Within B3LYP-D4/C-PCM with no outer waters, [Zn(C7H4O3)(H2O)4](aq) (octahedral, singlet, ligand bound by 1 carboxyl O and 1 phenolic O; ligand, in any protonation state: salicylate) is found to have a Zn–O(phenolic) bond length of 1.988 Å, a Zn–O(carboxyl) bond length of 2.014 Å, a shortest Zn–O(aqua) bond length of 2.168 Å and a longest Zn–water bond distance of 2.208 Å.
Within HSE06 on r²SCAN geometries, a Ga atom (bonded to 4 O and 1 H; to 4 O without the defect; 1.79 Å from the defect) at an O vacancy holding one H (charge +1; as H on metal; the missing O was bonded to 1 In and 3 Ga; nearest metals Ga at 1.9 Å, Ga at 1.9 Å, Ga at 2.4 Å, In at 2.7 Å and Ga at 3.2 Å) in amorphous In-Ga-O with In:Ga = 1:2 (remark: such values missed their lab check; a learned potential made the glass) is found to have a NQCC C_Q for Ga-71 of 13.5 MHz.
the gas-phase dissociative ionization e⁻ + La(NCO)3 → La(NCO)2 + NCO⁺ + 2 e⁻ was studied in B2GP-PLYP-D3(BJ)//ωB97X-D3(BJ) (remark: not checked against measurements), where its Eth (thermochemical, 0 K) equals 17.03 eV.
Within LAK with a full core hole on r²SCAN geometries, an O atom (neighbours Ga at 1.81 Å (which has 4 O), Zn at 1.93 Å (4 O), Zn at 2.02 Å (5 O), Zn at 2.10 Å (5 O)) in amorphous Ga-Zn-O with Ga:Zn = 1:2 (pristine, quenched model 3, 1 eV broadening, energies calibrated against the measured ZnO peak) (remark: not checked against measurements; a learned potential made the glass) is found to have a σ_peak (O K-edge absorption, 1st of 4 peaks) of 0.89 Mb, a peak absorption cross section at the oxygen K edge (2nd peak out of 4) of 0.87 Mb, a peak absorption cross section σ_peak at the oxygen K edge (3rd peak out of 4) of 0.66 Mb and a peak absorption cross section σ_peak at the oxygen K edge (4th peak out of 4) of 0.71 Mb.
Within PBEsol on rescaled r²SCAN geometries (VASP), the Sc vacancy at the antiphase boundary on (111) in intermetallic Al3Sc (space group #221) (shift vector (1/2)[1-10], taking its bulk site as zero) (remark: not checked against measurements) is found to have a site energy at 1.2 Å from the fault center with 11 Al and 1 Sc neighbors of 0.028 eV and an E_seg (3.5 Å from the fault midplane, coordinated by 12 Al) of 0.024 eV.
A hydroxyl's O at an O vacancy holding two H (charge +2) in amorphous multicomponent oxide with In, Ga and Zn cations in a mole ratio of 3:2:1 was studied in HSE06 ΔSCF on r²SCAN geometries (remark: a learned potential made the glass), where its site-to-site variation (1σ) in the O 1s core-level shift across 8 sites equals 0.35 eV.
Within r2SCAN meta-GGA, Zn diffusion by exchange with a vacancy in ZrC (zirconium carbide) (space group #225) (C-substitutional, in a pair with V_C, rich limits at Δμi = 0 or zero vacancy formation energy, whichever is reached first, without other compounds) (remark: this method missed its lab check; diffusion in real samples may be far faster) is found to have a Q with thermal equilibrium vacancies (Zr-rich limit) of 3.15 eV and a Q with thermal equilibrium vacancies (C-rich limit) of 4.30 eV.
The band of the symmetric Ru-C stretch of C bonded to O and Ru (mixed with the skeletal bend at C bonded to O and Ru; one mode per cell) at the reacting site after the step Ru(chd)(CO)3 → Ru(chd)(CO)2* + CO (chd = 1,3-cyclohexadiene) on OH-terminated α-Al2O3(0001) with 15.3 bridging OH nm⁻² (computational cell 1.4 nm² in area) was studied in rev-vdW-DF2 (remark: not checked against measurements; the product may have lower forms), where its IR band intensity per simulation cell (electric field along the surface normal) equals 4.2 km/mol.
Within r²SCAN with semicore states, an O atom (bonded to 1 In and 2 Ga at 1.86 to 2.15 Å) in amorphous In-Ga-O with In:Ga = 1:5 (defect-free, melt-quenched sample 7) (remark: such values missed their lab check; a learned potential made the glass) is found to have a C_Q(¹⁷O) of 6.20 MHz.
TiO2:Y,W (rutile, 2 Y_Ti + 1 W_Ti in 16 f.u.) (lowest-energy configuration found, relaxed to zero stress, space group P1, ideal rutile axes with a ≤ b, single domain at 0 K and constant strain) was studied in DFT-LDA (remark: the same calculation in r2SCAN+rVV10 missed its lab check; the rutile cell can't hold a distortion that may lower it; the cell is polar, so this may be a frozen ferroelectric's response; undoped rutile TiO2 comes out much too soft), where its isotropic average of the static dielectric tensor equals 154, its static κ along the a axis equals 132, its zero-frequency dielectric constant for E ∥ b equals 122 and its total (ionic + electronic) dielectric constant in the c direction equals 209.
The band of the Mo-O stretch of O bonded to Mo (one mode per cell) at the reacting site after the step MoO2Cl2 → MoO2Cl* + Cl* on bare Pt(111) (1.1 nm² cell) was studied in rev-vdW-DF2 (remark: such values missed their lab check in r2SCAN+rVV10; the product may have lower forms), where its band position (harmonic approximation) equals 964 1/cm.
Within BEEF-vdW on rev-vdW-DF2 geometries, an ordered monolayer of the alkyne C6H10 (R-C≡CH → RCC* + ½ H2, R = butyl) on Ag(111) (clean surface) (molecules packed at 4.63 per nm², 1 to a cell) (remark: not checked against measurements) is found to have a monolayer formation energy per molecule from the uncoated substrate and the vapor (negative values favorable) of 0.08 eV and a bare-substrate work function of 4.64 eV.
A vacancy of B next to interstitial H in BN (space group F-43m) (charge -2, C3v symmetry, local vibrational mode: the only one, mainly a stretch of N-H) was studied in r2SCAN meta-GGA, where its harmonic frequency shift on replacing the defect's hydrogen with deuterium equals -767.6 1/cm, its ν(H)/ν(D) (harmonic, H → D at the defect) equals 1.365 and its harmonic ¹⁴N → ¹⁵N isotope shift for an N atom 1.05 Å from the defect H atom equals -6.2 1/cm.
Ni at the Si position in sinoite (Si2N2O) (charge -1, spin 3/2, about C1 symmetry, nucleus: Si with 1 O at 1.63 Å and 3 N at 1.69 to 1.73 Å, 3.05 Å from the atom with the most spin) was studied in DD-PBE0 on HSE06 geometries (remark: the isotropic part lacks core polarization), where its isotropic hyperfine constant a(²⁹Si) equals -0.48 MHz and its ²⁹Si anisotropic hyperfine parameter b (with A∥ = a + 2b) equals -0.39 MHz.
Off-center substitutional O at the Ru site in Ru (space group #194) was studied in r2SCAN meta-GGA (remark: not checked against measurements), where its ΔEf relative to the most stable O site equals 0.30 eV.
Within CCSD(T)//ωB97X-D3(BJ), the removal of one fluorine atom from an isolated SnF4(AsH3) molecule to leave SnF3(AsH3) (remark: not checked against measurements) is found to have a dissociation energy at 0 K of 4.77 eV.
A Cl atom (bonded to W, and to Ta of the surface; Cl-W 2.51 Å, Cl-surface Ta 2.46 Å; one of 2 alike) of intact adsorbed WCl5 on TaN(100) (cubic, clean, distorted) (surface coverage 0.65 nm⁻²) was studied in PBEsol ΔSCF on r²SCAN+rVV10 geometries (remark: not checked against measurements; the thin slab distorts; the surface is metastable, as it has a lower form; the slab is probably too thin, so it may be 0.4 eV off), where its Cl 2p3/2 binding energy shift relative to Cl bonded to H in gas-phase HCl (work function of the adsorbate-free surface added) equals -4.63 eV.
Within r²SCAN on r²SCAN+rVV10 geometries, an N atom (in C4H12N2Ti; bonded to 2 C and Ti) of the adsorbed product of the step Ti(NMe2)3* → Ti(NMe2)2* + NMe2* (earlier: Ti(NMe2)4 dissociates at its bond to NMe2) on adsorbate-free Ir (111) facet (surface coverage 0.98 nm⁻²) (remark: the product may have lower forms) is found to have a ground-state partial charge on N from Bader analysis of -1.26 e, a q_Bader(N) with the core hole (hole charge included) of -1.19 e and an extra electrons in the adsorbate's Bader volumes with the core hole relative to the ground state (overestimate of charge transfer) of 0.79.
Within DD-PBE0 on HSE06 geometries, Li on Mg's site next to N on O's site in MgO (space group Fm-3m) (charge -1, spin 1/2, about C4v symmetry, nucleus: Mg with 5 O at 2.06 to 2.11 Å and 1 N at 2.14 Å, 2.14 Å from the atom with the most spin) (remark: the isotropic part lacks core polarization) is found to have an isotropic hyperfine constant a(²⁵Mg) of -11.9 MHz and an anisotropic ²⁵Mg hyperfine coupling constant b (A∥ = a + 2b) of -2.44 MHz.
Within PBEsol on HSE06 geometries, Re at the Si position in beta-Si3N4 (q = +2, S = 1/2, approximate Cs symmetry) is found to have a N↑ − N↓ summed over all N atoms of 0.33 electrons, a N↑ − N↓ summed over all Re atoms of 0.59 electrons and a N↑ − N↓ summed over all Si atoms of 0.08 electrons.
A C atom (in a molecule with no bond to the surface; bonded to 2 H and 2 C; one of 2 alike) of intact adsorbed BuOH on SiO2(101) (α-cristobalite, OSiMe3: 2.4 nm⁻², OH: 2.4 nm⁻²) (surface coverage 0.61 nm⁻²) was studied in HSE06 ΔSCF on r²SCAN+rVV10 geometries (remark: not checked against measurements; one of several forms of this termination), where its core-level C 1s binding-energy shift (relative to C bonded to 2 H and 2 C in gaseous BuOH, a mean over 2 such atoms) equals -1.04 eV.
the cleavage of the In–P bond by aqueous OH⁻ in the In(OH)2(H2O)-PH2 cluster model of InP (etchant 1 mol dm⁻³, 1 additional explicit solvent water, hydrolytic cleavage) was studied in LC-ωPBE-D3(BJ)/SMD//B3LYP-D4 (remark: this method missed its lab check; includes the metal's uptake of water; the metal may hold too few waters; with so few waters the separated reactants lie too high, so the etchant seems too reactive), where its complexation free energy at 25 °C (reactant complex minus separated reactants) equals -50.1 kJ mol⁻¹, its first transition-state Gibbs energy relative to separated reactants for In–P bond breaking at 25 °C equals 58.5 kJ mol⁻¹, its intermediate Gibbs energy measured from the separated reactants, with the bond broken and no new group other than water on the metal, 25 °C equals 45.0 kJ mol⁻¹, its ΔG(separated reactants → TS2) at 25 °C (H transfer) equals 45.9 kJ mol⁻¹ and its Gibbs free energy of the product complex relative to the separated reactants at 25 °C equals -27.9 kJ mol⁻¹.
Mn diffusion by exchange with a vacancy in TiSi (titanium silicide) (space group #62) (Ti-site substitution plus Ti vacancy, b < c < a cell convention) was studied in optB86b-vdW on r²SCAN geometries (remark: not checked against measurements), where its impurity–vacancy binding energy (positive if attractive) equals 0.24 eV.
A pair made of a Li interstitial defect and Zn at the Ga position in monoclinic Ga2O3 (charge +2, spin 1, on the Ga site with 4 O at a mean 1.84 Å, about Cs symmetry, nucleus: Ga with 4 O at 1.82 to 1.89 Å, 1.89 Å from the atom with the most spin, mean of 2 alike) was studied in DD-PBE0 on HSE06 geometries (remark: the isotropic part lacks core polarization), where its gallium-69 contact hyperfine constant equals -38.0 MHz and its ⁶⁹Ga anisotropic hyperfine parameter b (A∥ = a + 2b) equals 0.55 MHz.
An In atom (bonded to 4 O; 3.52 Å from the defect) at interstitial H (charge -1; as a hydroxyl; nearest metals Zn at 2.6 Å, Zn at 2.7 Å, In at 2.7 Å, Ga at 3.0 Å and Zn at 3.2 Å) in amorphous In-Ga-Zn oxide (In:Ga:Zn = 2:1:2) was studied in LAK on r²SCAN geometries (remark: such values missed their lab check, which had only other elements; a learned potential made the glass; it may ionize in a larger cell; metals trap two of the electrons, and in HSE06 such forms are almost never as stable as charge +1; includes a lasting rearrangement of the glass), where its ¹¹⁵In C_Q equals -325 MHz.
Within optB88-vdW//rev-vdW-DF2, the reaction SiCl3OCH3* → SiCl2OCH3* + Cl* on Si-terminated ZrSi2(021) (axes c < a < b) (remark: the same calculation in rev-vdW-DF2 missed its lab check; the saddle is mainly another motion than the bond's breaking) is found to have an Ea,app (from the gas-phase reactant) of -0.33 eV.
Within r²SCAN+rVV10, the reaction Si-N + HBr → Si-Br + H-N of one molecule with one Si-N bond in silicon-rich hydrogenated amorphous silicon nitride (SiN:H) with 13% H (modelled as Si52N56H16) (at one 1.74 Å bond picked for a low transition state and for a low product, with the attacked Si bonded to 2 N and 2 Si, and the leaving N to 1 H and 2 Si at angles of 113° and 138° to the bond) (remark: the glass is a bond-switching model; the attacked bond doesn't fully break) is found to have a ZPE of the transition state minus that of the free gas and the empty glass of 0.01 eV and a ZPE correction to the reaction energy (from the gas-phase molecule and pristine glass) of 0.18 eV.
H2O2* → 2 OH* on N(CH3)2-precovered Mo(110) (4.5 N(CH3)2/nm²) (slab area 1.12 × 10⁻¹⁴ cm² per cell) was studied in harmonic transition-state theory on rev-vdW-DF2 (remark: this method missed its lab check on clean surfaces' barriers; the layer rearranges into a higher form than its reference, and a lower one may exist; any barrier to entering the layer is left out; only an estimate, as no saddle converged), where its log₁₀ of the reaction probability per gas-surface collision at 300 °C, without blocking by the layer equals -0.2.
A C atom (in C10H14IrO4; bonded to H and 2 C; one of 2 alike) of the adsorbed product of the step O-H* + Ir(acac)3 → O-Ir(acac)2* + Hacac on monoclinic HfO2(-111) hydroxylated to 2.3 bridged and 2.3 terminal OH groups/nm² (surface coverage 0.76 nm⁻²) was studied in PBEsol ΔSCF on r²SCAN+rVV10 geometries (remark: its lab check passed, but had no case like this; the product may have lower forms), where its C 1s core-level binding energy (CLBE, from the surface's pre-adsorption vacuum level, aligned to one measured peak) equals 289.34 eV.
Within HSE06 on r²SCAN+rVV10 geometries, a bilayer of ZrSSe (S-Zr-Se from the bottom) on HfSe2 in AbC BaC stacking (sites lettered from the bottom, anions in capitals, strained to a common lattice) (remark: not checked against measurements) is found to have a calculated electronic band gap of 1.15 eV.
The reaction O-H* + AlMe3 → O-AlMe2* + CH4 (first ligand exchange) on hydroxylated (0001) surface of hexagonal La2O3 with 10.0 OH groups per nm² (slab model with a 1.20 nm² lateral cell) was studied in ωB97M-V//r²SCAN+rVV10 (remark: not checked against measurements), where its E_ads before reaction (negative = bound) equals -2.30 eV.
An ordered monolayer of the carboxylic acid C9H18O2 (R-COOH → RCOO* + H*, R = octyl, H* on a surface anion) on bare tetragonal SrTiO3(001), SrO-ended was studied in BEEF-vdW on rev-vdW-DF2 geometries (remark: this kind of calculation missed its lab check), where its packing density with the lower energy per molecule (3.3 vs. 4.95) equals 3.30 molecules/nm².